We ran GGA-PBEsol on Fe3CoPtNi in P3m1 and found that its density of states within about 0.2 eV of the Fermi level is 0.936 states/eV per atom, its spin polarisation near the Fermi level is -21.61 % and its largest spin moment on one atom is 2.579 μB.

As measured, unstrained SrTiO3 (perovskite, Pm-3m) has a bulk modulus of 178.7 GPa (isothermal). When cubic SrTiO3 (strontium titanate) in Pm-3m (in the unit cell of SrHfO3) is calculated with GGA-PBE, the bulk modulus is 83 GPa.

We ran GGA-PBEsol on orthorhombic WHfO5 in Pmc2_1 (in the unit cell of TiWO5) and found that its mean electron mass is 0.99 m_e.

As measured, SiO2 (P42/mnm) has a formation enthalpy of -874.4 kJ/mol, or -3.0207 eV/atom (stishovite, 298 K). When stishovite (SiO2) in P42/mnm is calculated with AM05, the energy of formation is -2.72 eV/atom.